Calculated properties

Formula & Space group & Functional & Remark & net magnetization [μB per atom] \\
\hline
NbTe$_5$ & No. 63 & DFT (r2SCAN) & - & 0.0 \\
Zn2GeO4 & Pnma & DFT (r2SCAN) & - & 0.0 \\
Ba12Al14O33 & I-4 & DFT (r2SCAN) & - & 0.0 \\
CdCo$_{15}$C$_{16}$O$_{48}$ & No. 148 & r²SCAN+U & - & 0.0 \\
MgGe26Te27 & Fm-3m & HSEsol & - & 0.0 \\
ZrBi$_4$Si$_5$O$_{18}$ & No. 6 & DFT (r2SCAN) & - & 0.0 \\
cuprous phosphate & No. 164 & DFT (r2SCAN) & - & 0.0 \\
GdMgNi3B & P6/mmm & r²SCAN+rVV10 & - & 1.2 \\
K2Te2O5 & C2/c & DFT (r2SCAN) & - & 0.0 \\
Fe$_5$Ge & No. 12 & DFT (r2SCAN) & - & 2.1 \\
PtK$_2$Te$_2$ & No. 71 & r²SCAN+rVV10 & - & 0.0 \\
barium fluorotitanate & No. 166 & DFT (r2SCAN) & - & 0.0 \\
Rh$_{15}$Te$_{16}$ & No. 10 & DFT (r2SCAN) & - & 0.0 \\
TlLa(CO3)2 & C2/c & r²SCAN+rVV10 & - & 0.0 \\
DyTl$_3$Se$_3$ & No. 11 & DFT (r2SCAN) & 4f moments left out & 0.0 \\
BiMg$_2$N & No. 63 & DFT (r2SCAN) & - & 0.0 \\
Al$_4$Au$_4$Sr$_3$ & No. 71 & DFT (r2SCAN) & - & 0.0 \\
Sn$_2$RhLa$_3$ & No. 62 & r²SCAN+rVV10 & - & 0.0 \\
Mg$_3$Te$_2$Se & No. 9 & DFT (r2SCAN) & - & 0.0 \\
Ru$_5$PbSr$_{18}$Na$_6$O$_{36}$ & No. 147 & DFT (r2SCAN) & the magnetic order is undecided & 0.2 \\
V$_5$FePbO$_{11}$ & No. 36 & r²SCAN+U & the magnetic order is undecided & 0.2 \\
Y16ZrRu15O48 & P-1 & DFT (r2SCAN) & the magnetic order is undecided & 0.2 \\
Ag$_9$Mg$_2$Ba & No. 141 & DFT (r2SCAN) & - & 0.0 \\
ZrTeSe & No. 156 & r²SCAN+rVV10 & - & 0.0 \\
Sn$_4$TiO$_{10}$ & No. 136 & DFT (r2SCAN) & - & 0.0 \\
ZnSr$_2$AsP & No. 36 & r²SCAN+rVV10 & - & 0.0 \\
PtTa$_8$Ti$_7$C$_{16}$ & No. 2 & DFT (r2SCAN) & - & 0.0 \\
Ni$_2$ZrCaAs$_2$ & No. 164 & DFT (r2SCAN) & - & 0.0 \\
ordered Zr$_{0.5}$Ti$_{1.5}$InN & No. 156 & r²SCANh & - & 0.0 \\
SnP2Se6 & R3 & r²SCAN+rVV10 & - & 0.0 \\
RuCs$_4$O$_4$ & No. 12 & DFT (r2SCAN) & the magnetic order is undecided & 0.0 \\
Tc$_2$Nd$_2$O$_7$ & No. 227 & DFT (r2SCAN) & 4f moments left out & 0.0 \\